rock-salt ZnO (Fm-3m), (001) surface, 10.7 Å film by GGA-PBEsol -> mean nearest-neighbor separation 2.122 Å, separation of the film's two opposite outermost atomic planes 8.573 Å, shortest nearest-neighbor distance 2.104 Å
ordered Ba0.5Sr0.5TiO3 (R3m) by PBE+U -> theoretical electronic band gap 2.38 eV [expt.: Ba0.5Sr0.5TiO3 (alloy, Pm-3m): optical gap = 3.2 eV (film, spin-coated at 8000 rpm on Si, annealed at 850 C, Tauc plot from reflectance)]
PtNi2, (001)-oriented slab, about 12 Å thick ({110} on the underlying cubic axes) by GGA-PBEsol -> lattice parameter a 2.632 Å, length of lattice vector b 3.562 Å, mean nearest-neighbor separation 2.501 Å, thickness t measured between outermost atomic centres 10.05 Å
zinc blende InN, neutral missing N atom, 32-atom cell, N-rich by PBE+D3(BJ) (remark: doubtful: it includes the strain energy of another functional's geometry) -> ΔEf 1.39 eV
ZnHgSSe (R3m), (11-20) surface, 6.1 Å film by GGA-PBEsol -> VBM depth below vacuum 5.66 eV
C (I41/amd), P substituting for C, under -1% of biaxial strain in the (001) plane, 1 in 32 by PET-OMat-S (machine-learned potential) -> substitution energy 3.29 eV
WIr, (100)-oriented slab, about 11 Å thick, with Rh for the outermost Ir by GGA-PBEsol -> D(E) averaged from about 0.2 eV below to about 0.2 eV above EF 0.750 states/eV per atom
rock salt CaS(001) (Fm-3m), 8.5 Å film by GGA-PBEsol -> VBM depth below vacuum 4.84 eV